Computed values

Crystal  Symmetry  Method  Static dielectric constant κ  lab value
HgZn3Te4  I-42m  r2SCAN+rVV10  12  -
sulvanite-type copper tantalum selenide  P-43m  HSEsol  6  -
Ag2MgGeO4  I-4  r2SCAN  10  -
Sr5W3O14  Cc  HSE06  27  -
orthorhombic rubidium fluoroborate  Pnma  HSE06  6  -
monoclinic HfO2  P21/c  PBE0  17  static permittivity 17 (monoclinic)
MgInCrS4  Imma  r2SCAN, with PBEsol+U's ε∞  12  -
4H-zinc(II) sulfide  -  r2SCANh  8  ZnS (phase not stated): static permittivity 8.4 (low frequency)
monocalcium gallate  Pna21  r2SCANh  11  CaGa2O4 (phase not stated): static permittivity 10.6 (ceramic, at microwave frequency, sintered at 1275 C)
BaSnSi3O9  P-6c2  r2SCANh  7  -
Ti3SnO8  P2  r2SCANh  43  -
ferric metaphosphate  Cc  r2SCAN+U, with HSE06's ε∞  7  -
ordered inverse spinel dimagnesium titanate  -  r2SCANh  14  Mg2TiO4 (phase not stated): static permittivity 14 (ceramic, at 1 MHz)
Cu2CdSiTeSe3  Cm  r2SCAN  12  -
caesium aluminate  Fd-3m  r2SCAN0  11  -
Zr3TiO8  I-42m  r2SCANh  37  -
Sr2Ti3O8  Cmm2  HSE06  71  -
CuPt-ordered GaAlAs2  R3m  HSEsol  11  -
FeTe6O13  R-3  r2SCAN+U, with HSE06's ε∞  29  -
wurtzite ZnO  P63mc  r2SCAN  9  static permittivity 8.75
BeO  F-43m  r2SCAN  7  BeO (P63mc): static permittivity 7 (ceramic, at 10 MHz)
BaTa2O6  Pbam  HSE06  46  BaTa2O6 (phase not stated): static permittivity 22 (film, sputtered)
scheelite-type calcium molybdenum oxide  -  HSE06  11  static permittivity 9.5 (scheelite, ceramic, microwave, 2% Mo excess, sintered at 1000 C)
Ba4Hf3O10  I4/mmm  r2SCAN  31  -